{"formula": "WOs2Ni", "sg": "P4/mmm", "xc": "r²SCAN-L", "density of states within about 0.2 eV of the Fermi level [states/eV per atom]": 0.472, "mean Fermi velocity [10⁵ m/s]": 5.543}
{"formula": "Eu2MgZnAl6", "sg": "C222", "case": "+3% biaxial strain in the (100) plane", "xc": "optB86b-vdW+U", "remark": "doubtful", "density of states within about 0.2 eV of the Fermi level [states/eV per atom]": 0.248}